Calculated properties

formula & case & theory & distance between the Cu-Cu neighbours that the load stretches most (at 0% strain) [Å] & radius of the largest void, to the nearest nucleus (at 0% strain) [Å] \\
\hline
substitutionally Pb-doped Σ5 (310)[001] symmetric tilt GB in fcc Cu & 0.20 nm² of boundary per Pb atom, tensile test along the boundary normal at T = 0 K, in-plane lattice constants held fixed, 40-site bicrystal, shortest in-plane dimension 3.6 Å, boundary separation 12 Å, zero strain at the length of the solute-free bicrystal & r2SCAN & 2.51 & 2.0 \\